Calculated properties

Within PBEsol, TaMoCoPt (Pmmm) is found to have a cell volume per atom of 14.3 Å3/atom. Ni2ZnSb (Fm-3m, No. 225) was studied in r2SCAN, where its cell volume per atom equals 13.6 Å3/atom.